## Y3Tc2Si3 (space group Cmcm)
DFT-r2SCAN results
net moment: 0.0 μB per atom

## aphthitalite (K3Na(SO4)2)
DFT-HSE06 results
remark: without LO-TO splitting
top optical phonon: 1231 cm⁻¹

## Sc3Ga5O12 (space group P21, no. 4)
G0W0 with the Wannier-Mott model (from r2SCAN) results
energy of the lowest direct exciton by G0W0 and the Bethe-Salpeter equation: 5.53 eV

## LiBa2NF2 (space group Immm)
DFT-HSE06 results
calculated band gap: 1.6 eV